First-principles data

[LDA] BiSb3Se4Cl4 (space group Cm, No. 8): electron effective mass = 0.26 m₀
[r²SCAN] spinel zinc gallate: electron effective mass = 0.26 m₀
[LDA] ordered MgSn0.5Si0.5As2 (space group I-4, No. 82): electron effective mass = 0.08 m₀
[HSE] TaPtAl (space group F-43m): electron effective mass = 0.20 m₀
[LDA] ordered BiSbS0.5Te2.5 (space group P2/m, No. 10), two-dimensional crystal, 1-layer-thick film: electron effective mass = 0.10 m₀
[optB86b-vdW] MgZrIrIn (space group F-43m, No. 216): electron effective mass = 1.04 m₀
[r2SCAN+D4] BiSb3SeTe5 (space group Cm, No. 8): electron effective mass = 0.14 m₀
[rVV10] ordered Hf0.25Zr0.75S2 (space group P2/m, No. 10), two-dimensional crystal, 2-layer slab (remark: doubtful): electron effective mass = 0.53 m₀
[GGA-PBEsol] Sb2Ga2O4SeS (space group I4mm, No. 107): electron effective mass = 0.29 m₀
[BLYP] Zn5Cd3S8 (space group Cm): electron effective mass = 0.16 m₀
[BLYP] SrMg2F6 (space group P-31m, No. 162): electron effective mass = 0.54 m₀
[r²SCAN] Mg2ZnN2 (space group C2/m, No. 12): electron effective mass = 0.21 m₀
[GGA-PBEsol] ordered Ca2Sn0.5Ge0.5Te3 (space group C2/m, No. 12) (remark: doubtful): electron effective mass = 0.12 m₀
[TPSS] NaF3 (space group R-3m, No. 166): electron effective mass = 1.89 m₀
[r²SCAN] Ba2SbH (space group P4/nmm, No. 129): electron effective mass = 0.25 m₀
[r2SCAN+rVV10] Ti2FePtSb2 (space group I-42d, No. 122) (remark: doubtful): electron effective mass = 0.68 m₀
[r²SCAN] Mg2Cd4Se3S2Te (space group Cm): electron effective mass = 0.15 m₀
[r²SCAN] K2PtTe2 (space group Immm, No. 71) (remark: doubtful): electron effective mass = 0.40 m₀
[optB88-vdW] Ba2CaF6 (space group Immm): electron effective mass = 0.50 m₀
[GGA-PBEsol] BaMgAsH (space group P3m1, No. 156): electron effective mass = 0.28 m₀
[N12] SrAg2Te2 (space group P-3m1, No. 164): electron effective mass = 0.09 m₀
[r2SCAN+D3(BJ)] beta-copper(I) iodide (space group P-3m1, No. 164), two-dimensional crystal, 2-layer slab: electron effective mass = 0.33 m₀
[GGA-PBEsol] LiSn3BiTe5 (space group R3m, No. 160): electron effective mass = 0.23 m₀
[vdW-DF3-opt2] Li2PbF6 (lithium hexafluoroplumbate) (space group P-31m, No. 162): electron effective mass = 0.84 m₀